Calculated properties

CaSc2SnO6 [R3] by r²SCAN => ε_s 15
ScSeH [P-6m2] by PBEsol (remark: doubtful) => ε_s 21
ScZn2SbO6 [R3] by r²SCAN => ε_s 19
Sc2Se2O6ClF [Pm] by r²SCAN => ε_s 8
CdGa2Se4 (cadmium selenogallate) [P-42m], at the lattice parameters of CdGa2S4 by PBEsol => ε_s 11; vs experiment: unstrained CdGa2Se4 (I-4): static permittivity = 8.2 (along c)
Li2Ca2Br3Cl3 [P1] by r²SCAN => ε_s 8
Li2BaSrP2 [P-3m1] by PBEsol (remark: doubtful) => ε_s 29
Li2CdCl2Br2 [Cmmm], at the lattice parameters of Li2MgCl2Br2 by r²SCAN => ε_s 14
MgCdSSe [Pmc21] by PBEsol => ε_s 8
scheelite LuNbO4 [I41/a], -0.5% biaxial strain in the (001) plane by PBEsol => ε_s 24; vs experiment: unstrained LuNbO4 (C2/c): static permittivity = 17.4 (ceramic, microwave frequency (GHz))
SrGaInS4 [P4/nbm] by r²SCAN => ε_s 11
AgTeO [P1], -3% biaxial strain in the (001) plane, other dimensions held by r²SCAN => ε_s 15
MgZnBe2Se4 [I-4] by r²SCAN => ε_s 8
Y2SH4 [R-3m] by r²SCAN => ε_s 16
NaGaO2 (sodium metagallate) [R-3m] by LDA => ε_s 10
La2Sn2S3OCl2 [Pm] by PBEsol => ε_s 12
SrHN [Cmcm] by PBEsol (remark: doubtful) => ε_s 13
BaAu2SiO3Se [P1] by PBEsol => ε_s 14
Cs2Rb2BeAsP [R3m] by r²SCAN => ε_s 8
LiVF6 [Fm-3m] by PBEsol => ε_s 8
B6NP5 [P3m1] by PBEsol (remark: doubtful) => ε_s 11
scheelite-type scandium orthovanadate [I4_1/a], (001) biaxial strain, ε = -0.75% by r²SCAN => ε_s 21
YCuSnSe2S [Cc], (100) in-plane biaxial strain of +2.4%, no out-of-plane cell relaxation by PBEsol (remark: doubtful) => ε_s 32
Ba4Li3AgAs4 [Imm2] by PBEsol (remark: doubtful) => ε_s 27
AlAsSiSe [P3m1] by LDA (remark: doubtful) => ε_s 10
MgHfF6 [R-3] by PBEsol => ε_s 5
chalcopyrite MgSiP2 [I-42d], +1% uniaxial strain along [110] by PBEsol (remark: doubtful) => ε_s 12
CsKGa2S4 [I422] by PBEsol => ε_s 10
KLu2NbO6 [R3] by PBEsol => ε_s 15
Ba3SSe2 [Immm] by PBEsol => ε_s 14
ScSeF [Cmcm] by r²SCAN => ε_s 17
SbInSe3 [R3c] by r²SCAN (remark: doubtful) => ε_s 30